Calculated properties

Calculations on CuPb2As3 in Cc (-1.5% biaxial strain in the (010) plane) with r²SCAN yield a unit-cell edge length a of 7.304 Å, a b-axis length of 12.96 Å, a unit-cell parameter c of 7.279 Å, a volumetric mass density of 7.210 g/cm^3, a mean NN distance of 2.479 Å and a minimum distance from As to its nearest neighbors of 2.347 Å.
Calculations on Ti4Co3Cu in #47 with PBEsol+DMFT yield a largest long-lived d-shell local moment in the paramagnetic state of 0.434 μB, a largest instantaneous d-shell magnetic moment of 1.653 μB and a quasiparticle mass renormalization of 1.522.
With HSE06@PBE, we obtain for gold(I) chloride (AuCl) in #141 ((001)-plane biaxial strain: +3%) a computed energy gap of 2.69 eV.
Calculations on In2Al2N3As in #35 with r²SCAN yield a ΔE_f of -0.47 eV atom⁻¹.